Calculated properties

Calculations on In2S (space group P-3m1) with HSE06 hybrid DFT yield a ΔHf of -0.30 eV per atom.